Calculated properties

* rhombohedral RhSc$_{3}$O$_{6}$ (R$\bar{3}$), V$_{\mathrm{O}}$: the study of a defect (r2SCAN, against HSE06's band edges) oxygen vacancy formation energy (oxygen-poor limit, E$_{F}$ at midgap) 2.95 eV
* rhombohedral perovskite AlBiO$_{3}$, V$_{\mathrm{O}}$: the study of a defect (r2SCAN, against HSE06's band edges) oxygen vacancy formation energy (oxygen-poor limit, E$_{F}$ at midgap) 1.08 eV
* scheelite-type LaAsO$_{4}$, V$_{\mathrm{O}}$: the study of a defect (r2SCAN, against HSE06's band edges) oxygen vacancy formation energy (oxygen-poor limit, E$_{F}$ at midgap) 0.69 eV
* BaSi4O9 (P321), O vacancy: the study of a defect (r2SCAN, against HSE06's band edges) oxygen vacancy formation energy (oxygen-poor limit, E$_{F}$ at midgap) 1.02 eV
* trigonal MgCa$_{2}$O$_{3}$ (P$\bar{3}$m1), V$_{\mathrm{O}}$: the study of a defect (r2SCAN, against HSE06's band edges) oxygen vacancy formation energy (oxygen-poor limit, E$_{F}$ at midgap) 0.10 eV
* BiScO3 (R3c), O vacancy: the study of a defect (r2SCAN, against HSE06's band edges) oxygen vacancy formation energy (oxygen-poor limit, E$_{F}$ at midgap) 1.66 eV
* spinel Mg$_{2}$GeO$_{4}$, V$_{\mathrm{O}}$: the study of a defect (r2SCAN, against HSE06's band edges) oxygen vacancy formation energy (oxygen-poor limit, E$_{F}$ at midgap) 1.89 eV
* forsterite (Mg$_{2}$SiO$_{4}$) (Pnma), V$_{\mathrm{O}}$: the study of a defect (r2SCAN, against HSE06's band edges) oxygen vacancy formation energy (oxygen-poor limit, E$_{F}$ at midgap) 1.60 eV
* perovskite LuLaO$_{3}$, V$_{\mathrm{O}}$: the study of a defect (r2SCAN, against HSE06's band edges) oxygen vacancy formation energy (oxygen-poor limit, E$_{F}$ at midgap) -0.15 eV
* wolframite-type TaScO$_{4}$ (P2/c), V$_{\mathrm{O}}$: the study of a defect (r2SCAN, against HSE06's band edges) oxygen vacancy formation energy (oxygen-poor limit, E$_{F}$ at midgap) 0.19 eV
* tetragonal TaTiGaO$_{6}$ (P4$_{2}$nm), V$_{\mathrm{O}}$: the study of a defect (r2SCAN, against HSE06's band edges, with one trapped carrier's self-interaction removed) oxygen vacancy formation energy (oxygen-poor limit, E$_{F}$ at midgap) -0.62 eV
* calcium ferrite-type Al$_{2}$CaO$_{4}$, V$_{\mathrm{O}}$: the study of a defect (r2SCAN, against HSE06's band edges) oxygen vacancy formation energy (oxygen-poor limit, E$_{F}$ at midgap) 0.65 eV